compound & symmetry & case & theory & ionisation energy [eV] \\
\hline
NH4At & P-43m & (110) surface, 15.4 Å film & DFT (LDA) & 5.0 \\